{"formula": "ferroelectric LiTaO3", "sg": "R3c", "case": "Al on Li's site", "xc": "DD-RSH-CAM", "transition level below conduction band (+2/+1) [eV]": 0.63}